crystal & symmetry & system & method & remark & result \\
\hline
MgIn3Sc4Ni2 & Amm2 & - & r²SCAN+rVV10 & - & calculated band gap 0.00 eV \\
InGa2BSb3P & Cm & - & HSE06 & - & energy of formation 0.02 eV per atom \\
Ta3Nb3As3Sb2P & C2 & -2.25% biaxial strain in (001), no Poisson relaxation & PET-MAD-S 1.6+D3(BJ) (machine-learned potential) & without LO-TO splitting & top optical phonon 365 cm⁻¹ \\
HfNiCuIn & F-43m & - & RPA@r²SCAN & - & energy of formation -0.34 eV per atom \\
Zr2PdAl3 & R-3m & - & PET-OMat-S (machine-learned potential) & - & energy of formation -0.70 eV per atom \\
Sn2Si3C4Ge & P3m1 & uniaxially strained by +1% along [11-20] & r2SCAN & - & lattice constant a 3.421 Å; lattice constant c 14.31 Å; density 5.034 g/cm³; mean distance to the nearest neighbour 2.025 Å; shortest distance from Ge to its first shell of neighbours 2.263 Å; longest distance from Ge to its first shell of neighbours 2.366 Å \\
Rh2PdAuNi4Ge4 & I4mm & +1.6% biaxial strain in the (001) plane, other dimensions held & HSEsol & - & density of states within about 0.4 eV of the Fermi level 0.191 states/eV per atom; energy relative to the unstrained cell 8.952 meV/atom; mean in-plane stress, positive in tension 6.614 GPa \\
NaLiTe & F-43m & - & PBEsol & - & bulk modulus 23 GPa \\